[LAK on r²SCAN geometries] amorphous In-Ga-Zn-O (In:Ga:Zn = 5:1:3), Zn atom (bonded to 4 O; 2.57 Å from the defect) at interstitial H (charge -1; as a hydroxyl; nearest metals Zn at 2.5 Å, Zn at 2.6 Å, Zn at 2.6 Å, In at 2.9 Å and In at 2.9 Å) (remark: such values missed their lab check; a learned potential made the glass; metals trap two of the electrons, and in HSE06 such forms are almost never as stable as charge +1; includes a lasting rearrangement of the glass): nuclear quadrupole coupling constant C_Q of ⁶⁷Zn = -19.0 MHz